Simulation summary

Crystal, Symmetry, Theory, Volume [Å³ per atom]
SnTa2TeO10, P1, r2SCAN, 11.9
rhombohedral PtLi2Ge2, R-3m, PBEsol, 14.2